Within DFT-r2SCAN, YZn2In2 (space group I4/mmm, No. 139) is found to have a distance between nearest zinc atoms of 2.33 Å, a nearest-neighbour bond length d(Zn–In) of 2.74 Å and a nearest-neighbour bond length d(Y–Zn) of 3.25 Å. Cu5(SeO3)4Cl2 (space group P21/c, No. 14) was studied in DFT-r2SCAN, where its nearest-neighbour bond length d(Se–O) equals 1.69 Å, its nearest-neighbour bond length d(Cu–O) equals 1.90 Å and its nearest-neighbour bond length d(Cu–Cl) equals 2.29 Å.